Computed values

Crystal  Case  Functional  Remark  Etch product desorption energy [eV]
bare wurtzite ZnO(10-10)  reaction Zn(HCOO)2* + 2 H* (on O) → Zn vacancy holding 2 H + Zn(HCOO)2(g) at a top Zn atom (originally bonded to 3 O), 1.34 nm² cell  r²SCAN+rVV10  not checked against measurements; a state may be metastable  3.81